Computed values

Calculations on the reaction O-H* + Ti(NMe2)4 → O-Ti(NMe2)3* + HNMe2 (Ti(NMe2)4 = tetrakis(dimethylamido)titanium) on OH-terminated amorphous HfO2 (6.7 OH nm⁻²) (1.19 nm² cell, gas at 10 Pa) with transition-state theory on ωB97M-V//r²SCAN+rVV10 (remark: r2SCAN+rVV10 missed its lab check on sticking probabilities; includes a rearrangement of the surface; one patch of a glass that a learned potential made; other bonds change too) yield an Arrhenius activation energy for reaction from the adsorbed state (250 °C) of 0.15 eV and a log10(k/s⁻¹) from the adsorbed state at 250 °C of 11.1.
Calculations on the reaction C5H7O2* + H2 → Hacac + H* at a full inhibitor layer of acetylacetone (enol) (bound by Hacac → C5H7O2* + ½ H2; 3.4 per nm²) on clean (100)-oriented TiN surface (1.78 nm² cell, gas at 10 Pa) with transition-state theory on r²SCAN+rVV10 (remark: this method missed its lab check on layers' densities and losses) yield an Arrhenius activation energy for reaction from the adsorbed state (250 °C) of 1.21 eV, a log₁₀ of the Arrhenius prefactor for the surface reaction starting from the adsorbed state, in s⁻¹, at 250 °C of 11.8, a log10(k/s⁻¹) from the adsorbed state at 250 °C of 0.2, a log10 of the back-reaction rate constant in s⁻¹ at 250 °C of 12.7, a −kB d ln k_des/d(1/T) of the gaseous product at 250 °C of 1.16 eV and a lg(A/s⁻¹), desorption of the gaseous product, T = 250 °C of 19.5.
With transition-state theory on r²SCAN+rVV10, we obtain for the reaction SiMe3(OMe) → C4H11OSi* + H* (by C-H scission; SiMe3(OMe) = methoxytrimethylsilane) on clean ruthenium (0001) surface (1.01 nm² cell, gas at 10 Pa) (remark: this method missed its lab check on sticking probabilities) an Arrhenius activation energy for reaction from the adsorbed state (250 °C) of 0.26 eV, a log₁₀ of the Arrhenius prefactor for the surface reaction starting from the adsorbed state, in s⁻¹, at 250 °C of 12.5, a log10(k/s⁻¹) from the adsorbed state at 250 °C of 10.0, a log10 of the back-reaction rate constant in s⁻¹ at 250 °C of 1.5 and a log10 of the reactive uptake coefficient at 250 °C of 0.0.
With transition-state theory on optB88-vdW//r²SCAN+rVV10, we obtain for the reaction Ru(EtCp)2 → C14H17Ru* + H* (by C-H scission; Ru(EtCp)2 = bis(ethylcyclopentadienyl)ruthenium) at a full inhibitor layer of diethyl sulfide (bound by Et2S → C4H9S* + ½ H2; 2.7 per nm²) on clean copper (111) surface (1.48 nm² cell, gas at 10 Pa) (remark: not checked against measurements; an unconfirmed saddle; the inhibitors move aside, over an unknown barrier; with estimated vibrations) an Arrhenius activation energy for reaction from the adsorbed state (250 °C) of 1.66 eV, a log10(k/s⁻¹) from the adsorbed state at 250 °C of -2.2, a log10 of the back-reaction rate constant in s⁻¹ at 250 °C of 9.2 and a log10 of the reactive uptake coefficient at 250 °C of -13.2.
Calculations on the reaction O-H* + APTES → O-Si(OEt)2(C3H8N)* + EtOH (APTES = (3-aminopropyl)triethoxysilane) on amorphous Al2O3 with 7.2 OH per nm² (1.11 nm² cell, gas at 10 Pa) with transition-state theory on optB88-vdW//r²SCAN+rVV10 (remark: r2SCAN+rVV10 missed its lab check on sticking probabilities; crowded by its periodic images; one patch of a glass that a learned potential made; the slab has a lower form) yield an Arrhenius activation energy for reaction from the adsorbed state (250 °C) of 1.19 eV, a log10(k/s⁻¹) from the adsorbed state at 250 °C of 0.5, a log10 of the back-reaction rate constant in s⁻¹ at 250 °C of -3.7 and a log10 of the reactive uptake coefficient at 250 °C of 0.0.
With transition-state theory on optB88-vdW//r²SCAN+rVV10, we obtain for the reaction O-H* + Ru(EtCp)2 → O-Ru(EtCp)* + EtCpH (Ru(EtCp)2 = bis(ethylcyclopentadienyl)ruthenium) at a full inhibitor layer of ethanol (bound by EtOH + OH* → C2H5O* + H2O; 4.5 per nm²), less one molecule per cell, on hydroxylated m-ZrO2(-111) with 4.5 bridging OH/nm² (1.33 nm² cell, gas at 10 Pa) (remark: not checked against measurements; with estimated vibrations) an Arrhenius activation energy for reaction from the adsorbed state (250 °C) of 2.17 eV, a log10(k/s⁻¹) from the adsorbed state at 250 °C of -8.4, a log10 of the back-reaction rate constant in s⁻¹ at 250 °C of 7.9, a −kB d ln k_des/d(1/T) of the gaseous product at 250 °C of 1.12 eV, a log10 k_des (k_des in s⁻¹) for the gaseous product at 250 °C of 9.2 and a log10 of the reactive uptake coefficient at 250 °C of -17.6.
With transition-state theory on rev-vdW-DF2//r²SCAN+rVV10, we obtain for the reaction [C4H10O3Si]H* + Ru(EtCp)2 → [C4H10O3Si]Ru(EtCp)* + EtCpH (Ru(EtCp)2 = bis(ethylcyclopentadienyl)ruthenium) at a full inhibitor layer of butyltrihydroxysilane (bound by Si(nBu)(OH)3 → SiC4H11O3* + H*; 2.8 per nm²), less one molecule per cell, on SiOCH model surface of methylated a-SiO2 (2.8 Si-CH3/nm², 1.4 OH/nm²) (1.45 nm² cell, gas at 10 Pa) (remark: not checked against measurements; an unconfirmed saddle; one patch of a glass that a learned potential made; the slab may have a lower form; with estimated vibrations) an Arrhenius activation energy for reaction from the adsorbed state (250 °C) of 1.70 eV, a log10(k/s⁻¹) from the adsorbed state at 250 °C of -3.5, a log10 of the back-reaction rate constant in s⁻¹ at 250 °C of 9.3 and a log10 of the reactive uptake coefficient at 250 °C of -16.5.
With transition-state theory on r²SCAN+rVV10, we obtain for the reaction MoCp2H2 → MoH(C5H5)2* + H* (MoCp2H2 = bis(cyclopentadienyl)dihydridomolybdenum) at a full inhibitor layer of butanethiol (bound by BuSH → C4H9* + S* + ½ H2; 2.7 per nm²) on clean tungsten (110) surface (1.48 nm² cell, gas at 10 Pa) (remark: not checked against measurements; a spectator ligand has slipped on or left its metal; an unconfirmed saddle; the inhibitors move aside, over an unknown barrier; the top may be a constrained point on the way into the layer; with estimated vibrations) an Arrhenius activation energy for reaction from the adsorbed state (250 °C) of 0.70 eV, a log₁₀ of the Arrhenius prefactor for the surface reaction starting from the adsorbed state, in s⁻¹, at 250 °C of 12.2, a log10(k/s⁻¹) from the adsorbed state at 250 °C of 5.5, a log10 of the back-reaction rate constant in s⁻¹ at 250 °C of 6.1 and a log10 of the reactive uptake coefficient at 250 °C of -5.6.